Calculated properties

the gas-phase dissociation MnCl2 → MnCl + Cl was studied in r2SCAN-D4//ωB97X-D3(BJ) (remark: not checked against measurements), where its bond dissociation energy at 0 K equals 4.51 eV. Within HSE06, an arsenic–gallium divacancy in zinc-blende GaAs (F$\bar{4}$3m) (charge -1, spin 1/2, about Cs symmetry, nucleus: Ga with 3 As at 2.40 to 2.41 Å, 4.24 Å from the atom with the most spin, mean of 2 alike) (remark: this charge is never the stable one) is found to have a net spin on the atom (in its Voronoi cell) of 0.088 electrons, a net s spin on the atom (in its PAW sphere) of 0.002 electrons, a net p spin on the atom (in its PAW sphere) of 0.032 electrons and a net d spin on the atom (in its PAW sphere) of 0.001 electrons. Within HSE06, an O vacancy holding one H (charge 0; as H on metal; the missing O was bonded to 1 Ga and 3 Zn; nearest metals Zn at 1.7 Å, Zn at 2.0 Å, Ga at 2.2 Å, Zn at 2.3 Å and Ga at 3.3 Å) in amorphous GaZnO_x (Ga/Zn = 1/1) (remark: not checked against measurements; a learned potential made the glass) is found to have an energy relative to the mean of the two neighbouring charge states (positive if this form is never stable) of 0.88 eV. the first transition state in the aqueous cleavage of the Si-N bond of Si(NH2)2(OH)-NHSiH3 (a cluster model of silicon nitride) by OH⁻ with N(CH3)4⁺ (3 further explicit waters, etchant at 1 mol/L, its parts already together, associative path; at this point: Si-O forms) was studied in ωB97M-V/SMD//B3LYP-D4, where its Si-N Wiberg bond order (bond to the leaving group) equals 0.71, its intrinsic atomic orbital charge on the central Si equals 1.75 e, its intrinsic atomic orbital charge on the leaving N equals -1.19 e and its Si-O Wiberg bond order (forming bond) equals 0.16. Within PBEsol on r2SCAN geometries, Ru dissolved in W$_{2}$C (P$\bar{3}$1m) (rich limits set by the pure elements or spontaneous vacancies, ignoring other compounds) (remark: not checked against measurements) is found to have an equilibrium activation energy of diffusion as an interstitial, from its most stable site (W-rich) of 5.18 eV and an equilibrium activation energy of diffusion as an interstitial, from its most stable site (C-rich) of 5.28 eV. an additional O atom in a-Ti$_{35}$Al$_{15}$N$_{50}$ (in one cell, at the most stable site, with nearby atoms Al 1.78, Ti 1.95, Ti 2.37, Ti 2.45 Å away, without zero-point energy) was studied in PBEsol on rescaled r2SCAN geometries (remark: not checked against measurements; a most stable site has a host atom moved to another place, and a lower one may have been missed; a learned potential made the glass), where its solution energy at the most stable site (per atom, from triplet O2 gas) equals -4.60 eV. (0001)-oriented wurtzite Zn$_{0.67}$Mg$_{0.33}$O between short-circuited nitrogen-terminated TaN(111) electrodes (8 cation planes thick, ordered alloy with zigzag chains of the rarer cation, rock-salt TaN strained to fit the film, abrupt single-domain model, planes counted from the interface that the polarization points away from) was studied in r2SCAN+rVV10 (remark: not checked against measurements; an electrode reconstructed), where its mean cation Bader charge in cation plane 7 equals 1.41 e and its mean cation Bader charge in cation plane 8 equals 1.39 e. the aqueous cleavage of the Si-O bond of SiF3-OSi(OSiH3)3 (a cluster model of SiO2) by F⁻ (3 further explicit waters, etchant at 1 mol/L, associative path) was studied in r2SCAN-D4/SMD//B3LYP-D4 (remark: this method missed its lab check), where its Gibbs energy of the fourth transition state relative to the separated reactants (Si-O breaks, 25 °C) equals -11.0 kJ/mol and its Gibbs energy of the product complex relative to the separated reactants (25 °C) equals -36.4 kJ/mol. Within r2SCAN, Cu on Ta's site in Ta3N5 (Cmcm) (on the 8f site with 6 N neighbours at a mean 2.09 Å) (remark: this charge state isn't settled) is found to have a Bader charge of the Cu atom (defect charge -2) of 1.17 e. Within harmonic transition-state theory on r2SCAN+rVV10//rev-vdW-DF2, RuO$_{4}$* → RuO$_{3}$* + O* on the Al-terminated RuAl(100) surface (remark: the same calculation in rev-vdW-DF2 missed its lab check on barriers; the surface itself rearranges; the barrier may be too low, as DFT didn't follow the whole path) is found to have a log10 of the forward rate constant in s⁻¹ (200 °C) of 5.3, a log10 of the forward rate constant in s⁻¹ (300 °C) of 6.7 and a log10 of the forward rate constant in s⁻¹ (400 °C) of 7.7. The reaction SiH3* + H* → SiH2* + H2(g) (elimination from an adsorbed fragment; the group's H leaves with the other site's H, and its Si atom bonds to that site) at two neighbouring top atoms (Si-SiH3 and Si-H) on 4H-SiC(0001) passivated with hydrogen except at the sites involved (0.98 nm² cell) was studied in HSE06-D3(BJ)//r2SCAN+rVV10 (remark: its k-points omit Γ, so the gap may be too wide), where its computed gap of the thin slab with its surface states (before the step) equals 3.73 eV, its highest occupied level of the slab (before the step, relative to vacuum) equals -6.53 eV, its lowest unoccupied level of the slab (before the step, relative to vacuum) equals -2.80 eV, its computed gap of the thin slab with its surface states (at the transition state) equals 2.79 eV, its computed gap of the thin slab with its surface states (after the step, with any gaseous product gone) equals 3.64 eV and its highest occupied level of the slab (after the step, with any gaseous product gone, relative to vacuum) equals -6.44 eV. The reaction HfCp(NMe2)3 → Hf(C5H5)(NMe2)2* + NMe2* (HfCp(NMe2)3 = (cyclopentadienyl)tris(dimethylamido)hafnium) at a full inhibitor layer of (dimethylamino)trimethylsilane (bound by SiMe3(NMe2) → SiC5H14N* + ½ H2; 1.9 per nm²) on bare Ru(0001) (1.57 nm² cell, gas at 10 Pa) was studied in transition-state theory on r2SCAN+rVV10 (remark: not checked against measurements; from a constrained structure, not a true saddle; the inhibitors move aside, over an unknown barrier; with estimated vibrations), where its log10 of the prefactor of the reaction from the adsorbed state in s⁻¹ (250 °C) equals 8.4 and its log10 of the rate constant of the reaction from the adsorbed state in s⁻¹ (250 °C) equals -6.7. Within rev-vdW-DF2//r2SCAN+rVV10, the reaction Ru(tmm)(CO)3 → Ru(tmm)(CO)2* + CO* (Ru(tmm)(CO)3 = tricarbonyl(trimethylenemethane)ruthenium) at a full inhibitor layer of thiophene (bound by thiophene → C4H3S* + ½ H2; 3.9 per nm²) on bare TiN(100) slab (1.78 nm² cell) (remark: not checked against measurements; other bonds change too) is found to have a reaction energy (from the separated reactants to the adsorbed products) of 1.04 eV. Sc-doped t-HfO$_{2}$ (P42/nmc) with 6.25% cation substitution, 1.56% charge-compensating and 1.56% uncompensated O vacancies per O site (stress-free, one quasi-random Hf30Sc2O62 cell) was studied in PBEsol (remark: the same calculation in r2SCAN+rVV10 missed its lab check; the tetragonal cell is distorted, and is tetragonal only on average), where its energy relative to the polar Pca21 phase equals 41.9 meV per formula unit. Within ωB97X-D3(BJ), the gas-phase protonolysis TS for SiH(CH$_{3}$)$_{3}$ + CH$_{3}$OH → SiH(CH$_{3}$)$_{2}$(OCH$_{3}$) + CH$_{4}$ (singlet path) is found to have a magnitude of the imaginary frequency of 1037 cm-1 and a total Hirshfeld charge on the first reactant's atoms of -0.13 e. gaseous CHFBrI (name: bromofluoroiodomethane) was studied in ωB97M-V//ωB97X-D3(BJ) (remark: not checked against measurements), where its adiabatic ionization energy (the cation is rearranged) equals 9.68 eV, its vertical electron affinity equals -0.02 eV and its adiabatic electron affinity (the anion is in loosely held pieces) equals 1.31 eV.